compound & case & functional & remark & result \\
\hline
unsupported 3-cation-layer ZrO$_2$ (011) slab cleaved from the monoclinic P21/c phase & before adsorption & r²SCAN+rVV10 & not checked against measurements; the k-mesh can miss a band edge & ionisation energy (face with the higher vacuum level) 7.10 eV; ionisation energy (face with the lower vacuum level) 6.46 eV; electron affinity (face with the higher vacuum level) 3.25 eV; electron affinity (face with the lower vacuum level) 2.60 eV; computed band gap (counting any surface states) 3.86 eV \\
slab model of the orthorhombic Pca21 Hf$_{0.5}$Zr$_{0.5}$O$_2$ (110) surface (free-standing, 8 cation layers) & polar axis c, Hf and Zr in alternate planes, with 1 × (3 O replaced by 2 N) on each face per 37 Å² cell & HSE06 on r²SCAN+rVV10 geometries & not checked against measurements; the k-mesh can miss a band edge & ionisation energy (face with the higher vacuum level) 5.84 eV; ionisation energy (face with the lower vacuum level) 5.46 eV; electron affinity (face with the higher vacuum level) 1.50 eV; electron affinity (face with the lower vacuum level) 1.13 eV; computed band gap (counting any surface states) 4.33 eV \\
cubic-derived (Fm-3m) HfO$_2$ (100) film with 6 layers of metal ions and vacuum on both sides & bare slab, symmetry preserved & HSE06 on r²SCAN+rVV10 geometries & not checked against measurements; keeps its phase only while its symmetry is held; the k-mesh can miss a band edge & ionisation energy (mean of both faces) 7.60 eV; electron affinity (mean of both faces) 4.04 eV; computed band gap (counting any surface states) 3.57 eV \\